HfFe4Al (F-43m), neutral Fe vacancy, 24-atom cell by PBEsol => density of states within about 0.4 eV of the Fermi level 0.906 states/eV per atom, spin polarisation near the Fermi level -4.51 %, net spin moment of the cell 20.07 μB, largest spin moment on one atom 1.600 μB
Ba2AgZn3In4 (P-4m2) by AM05 => density of states within about 0.4 eV of the Fermi level 0.524 states/eV per atom
NaAg3S2 (Fd-3m), nickel replacing silver, 1 in every 12 substituted by HSE06 => lattice constant a 12.46 Å, mean distance from the doped site to its 2 nearest neighbours 2.196 Å, change in volume per atom -1.226 %
Li4Bi4Se3S (Cm) by SOGGA => energy of formation -0.62 eV per atom
TlIn2N3O6 (C2) by DD-RSH-CAM => calculated band gap 2.70 eV
CrP4, slab cut parallel to the (001) plane, approximately 11 Å thick, with Sb on the outermost P sites by HSE06 => density of states within about 0.2 eV of the Fermi level 0.191 states/eV per atom
Sc4RuAg3 (P4/mmm), (110) face, 11.5 Å slab by SOGGA => density of states within about 0.2 eV of the Fermi level 0.898 states/eV per atom
Ti2CAs (R-3m), (11-20) surface, 6.3 Å film by BEEF-vdW => density of states within about 0.2 eV of the Fermi level 0.519 states/eV per atom